First-principles data

Calculations on the Na_As defect in cubic trisodium trithioarsenite (space group P213) (in the growth that favours it most) with r2SCAN with HSE06 band edges yield a formation energy ΔE_f with the Fermi level at the center of the bandgap of 0.84 eV. Calculations on the V_S defect in tetragonal ordered Mg0.8Cd0.2S (space group I-4m2) (site 4f at 0 0.5 0.05, in the growth that favours it most) with r2SCAN with HSE06 band edges yield a formation energy ΔE_f with the Fermi level at the center of the bandgap of 1.83 eV. With r2SCAN+rVV10 with HSE06 band edges, we obtain for an Er-on-Ge substitution in GeO (space group Pca21, orthorhombic) (under the most favorable growth conditions for the defect) a formation energy ΔE_f with the Fermi level at the center of the bandgap of 3.00 eV. Calculations on the V_Ga defect in monoclinic InGa2Sb3 (space group Cc) (site 4a at 0.5 0.25 1.0, in the growth that favours it most) with r2SCAN+rVV10 with HSE06 band edges (remark: further charges may be stable) yield a formation energy ΔE_f with the Fermi level at the center of the bandgap of 1.87 eV. Calculations on the V_Se defect in orthorhombic ordered Sb2Se1.5S1.5 (space group Pmc21) (site 2a at 0 0.05 0.69, in the growth that favours it most) with r2SCAN+rVV10 with HSE06 band edges (remark: further charges may be stable) yield a formation energy ΔE_f with the Fermi level at the center of the bandgap of 0.66 eV. With r2SCAN+rVV10 with HSE06 band edges, we obtain for the O_As defect in tetragonal MgZnSn2As4 (space group I-4) (in the growth that favours it most) (remark: further charges may be stable) a formation energy ΔE_f with the Fermi level at the center of the bandgap of 3.05 eV. With r2SCAN+rVV10 with HSE06 band edges, we obtain for N on S's site in 1T-HfS2 (space group P-3m1) (in the growth that favours it most) a formation energy ΔE_f with the Fermi level at the center of the bandgap of 1.08 eV. Calculations on the Se_Cd defect in tetragonal ordered CdSe0.5S0.5 (space group P-4m2) (in the growth that favours it most) with r2SCAN+rVV10 with HSE06 band edges (remark: further charges may be stable) yield a formation energy ΔE_f with the Fermi level at the center of the bandgap of 1.60 eV.